{"formula": "In4NiPtSr2", "sg": "Amm2, #38", "xc": "r²SCAN", "η of the EFG at Ni": 0.11, "EFG Vzz (Pt) [×10²¹ V/m²]": 17.2, "η of the EFG at Pt": 0.25}
{"formula": "Hg3Ta2(SO4)F10", "sg": "Fdd2", "xc": "r2SCAN+rVV10", "η of the EFG at S": 0.17}
{"formula": "Au2Pd8Ta", "sg": "C2/m, #12", "xc": "r²SCAN", "η of the EFG at Ta": 0.07, "EFG Vzz (Au) [×10²¹ V/m²]": 1.70, "η of the EFG at Au": 0.98}
{"formula": "CePt2Y", "sg": "Amm2, #38", "xc": "r²SCAN", "η of the EFG at Y": 0.34}
{"formula": "Co4Fe3Ir", "sg": "P4/mmm, #123", "xc": "r²SCAN", "η of the EFG at Co": 0.13, "EFG Vzz (Ir) [×10²¹ V/m²]": 1.99, "η of the EFG at Ir": 0.00}
{"formula": "CuSiSr2", "sg": "Amm2, #38", "xc": "r²SCAN", "η of the EFG at Cu": 0.06}
{"formula": "IrLa2Ru3", "sg": "R-3m, #166", "xc": "r²SCAN", "η of the EFG at Ru": 0.17}
{"formula": "Ba8PdSn2", "sg": "C2/m, #12", "case": "Sn-119 Moessbauer spectrometry", "xc": "r²SCAN", "η of the EFG at Sn": 0.80}